optB86b-vdW on r²SCAN geometries gives migration of the Au interstitial in tungsten carbide (W2C) (No. 162) (remark: not checked against measurements) an E_m in the (001) plane of 1.48 eV, a migration energy for three-dimensional diffusion of 2.64 eV and a transition-state solution energy of Au, highest saddle, vs. elemental bulk Au of 7.23 eV. PW6B95-D3(BJ)//ωB97X-D3(BJ) gives the reaction of GeCl4 with (CH3)2NNH2 to form GeCl3NHN(CH3)2 and HCl in the gas phase a ΔH_rxn at 298 K of 33.5 kJ mol⁻¹. DFT-PBEsol predicts that a perovskite cell of 8 KTaO3 units with 2 of its tantalum atoms replaced by niobium (one quasi-random cell, stress-free, space group Cm) (remark: not checked against measurements) has a lowest zone-centre optical mode frequency (40-atom cell, LO–TO splitting neglected) of 58 cm⁻¹ and a maximum zone-center optical frequency ω_max for the 40-atom cell excluding LO-TO splitting of 913 cm⁻¹. r²SCAN on r²SCAN+rVV10 geometries gives a Cl atom (bonded to B) of intact adsorbed BCl3 on AlN(10-10), with one NH2 on each top Al and one H on each top N (coverage 1.08 per nm²) a ground-state Bader charge of Cl of -0.72 e, a Bader charge of Cl with the core hole (hole charge included) of 0.05 e and an adsorbate's uptake of Bader electrons in response to core ionisation (overstates the charge transfer) of 0.12. r²SCAN on HSE06 geometries predicts that Cr on C's site in C (Fd-3m) (charge -1, spin 1/2, about D2d symmetry, nucleus: C with 4 C at 1.50 to 1.56 Å, 2.57 Å from the atom with the most spin, mean of 8 alike) (remark: in a test radical the isotropic part was over 25% off the all-electron value) has a ¹³C isotropic hyperfine parameter a_iso of 2.99 MHz and an anisotropic ¹³C HFC A_aniso (A∥ = A_iso + 2A_aniso) of 1.42 MHz. G0W0@ωB97X-D3(BJ)//ωB97X-D3(BJ) predicts that gaseous AlCl2(OSiMe3) (name: dichloro(trimethylsiloxo)aluminium) has a binding energy of occupied level 1, counted from the highest, with levels of like energy grouped of 10.8 eV. PBEsol on r²SCAN geometries gives one impact of a neutral 25 eV H atom on amorphous SiO2 with 4.1 Si-CH3 per nm² (incident along the normal, aimed at a point 0.1 Å from the highest Si atom, on a line that passes 1.28 Å from H 1.7 Å above the top and 1.40 Å from C 0.8 Å above the top, slab at 0 K, at the moment of the greatest force on the projectile) (remark: not checked against measurements; the pseudopotentials make the closest collision's repulsion too low; one trajectory, not a mean; a learned potential made the glass) a potential energy change ΔE_pot from the resting slab and far-off projectile of 23.27 eV. HISS predicts that a Ge dangling bond (backed by two Ge and one O) with added H near the interface of GeO2 on Ge(001) (0.8 Å into the Ge from interface 1) (remark: one site in one model; shallow levels aren't counted; a lower structure may be missing) has a thermodynamically stable charge state across the entire band gap of Ge of 0.00 e.